Simulation summary

At the DFT (LDA) level, Mg2SiGeO6 (Cm) (remark: doubtful: it includes the strain energy of another functional's geometry) shows an energy of mixing from MgSiO3 and MgGeO3 in the Cm structure of -20.49 meV/atom.